Calculated properties

DFT (PBEsol) run on Be3Cu2Zr in No. 191 finished: ρ(300 K) = 17 micro-ohm cm
anisotropic Eliashberg theory in PBEsol run on La4Th in I4/mmm finished: Tc (aniso. Eliashberg) = 9.9 K